## SnSiO<sub>4</sub> in Pc, neutral vacant oxygen site (site 2 of 4), 24-site supercell
r2SCAN results
mean outward shift of the defect site's first shell of neighbours: -0.218 Å